compound & symmetry & case & theory & remark & result \\
\hline
molybdenum monocarbide & P-6m2 & Au diffusion by exchange with a vacancy, substitutional on the Mo site, paired with V_Mo & r2SCAN meta-GGA & - & Bader charge on Au at the saddle point 0.02 e; m_Au at the TS 0 Bohr magnetons; transition-state relaxation volume 2.6 Å^3; nearest gold-carbon distance at the transition state 2.13 Å; nearest gold-molybdenum distance at the transition state 2.55 Å \\
vanadium nitride & P-6m2 & Au diffusion by exchange with a vacancy, on the V sublattice, in a pair with one V vacancy & r2SCAN meta-GGA & a structure wasn't relaxed in its final electronic state & Bader charge on Au at the saddle point 0.33 e; m_Au at the TS 0.01 Bohr magnetons; transition-state relaxation volume 8.4 Å^3; nearest gold-nitrogen distance at the transition state 2.18 Å; nearest gold-vanadium distance at the transition state 2.63 Å \\
ruthenium monosilicide & Pm-3m & Au_Ru & r2SCAN meta-GGA & - & Au Bader charge -0.82 e; magnetic moment on the Au atom 0 Bohr magnetons; relaxation volume 7.8 Å^3; nearest Au–Si separation 2.64 Å; nearest Au–Ru separation 2.89 Å \\
W2C & P-31m & Au migration by the vacancy mechanism, on W's site, paired with a vacancy of W & r2SCAN meta-GGA & - & Bader charge on Au at the saddle point -0.47 e; m_Au at the TS 0 Bohr magnetons; transition-state relaxation volume -0.2 Å^3; nearest gold-carbon distance at the transition state 2.31 Å; nearest gold-tungsten distance at the transition state 2.67 Å \\
WC & P-6m2 & Au migration by the vacancy mechanism, on C's site, paired with a vacancy of C & r2SCAN meta-GGA & - & Bader charge of Au in the lowest-energy configuration -0.73 e; magnetic moment of Au in the lowest-energy state 0 Bohr magnetons; ground-state relaxation volume 14.4 Å^3; minimum Au-W distance in the ground state 2.41 Å; minimum Au-C distance in the ground state 2.49 Å \\
Ta4N5 & I4/m & Au diffusing interstitially & r2SCAN meta-GGA & - & Bader charge of Au in the lowest-energy configuration 0.23 e; magnetic moment of Au in the lowest-energy state 0 Bohr magnetons; ground-state relaxation volume 12.1 Å^3; minimum Au-N distance in the ground state 2.09 Å \\